First-principles data

compound & space group & functional & ε_elec from r2SCAN \\
\hline
NaGaP & C2/m & r2SCAN meta-GGA & 8.48 \\